PBEsol run on low-cristobalite SiO₂(101) (single-silanol coverage: 4.9 nm⁻²), band of the Si-O stretch of OH bonded to Si (one mode per cell) at the reacting site after the step O-H* + InMe3 → O-InMe2* + CH4, simulation cell of 1.6 nm² (remark: such values missed their lab check in r2SCAN+rVV10; the product may have lower forms) finished: harm. freq. = 906 cm-1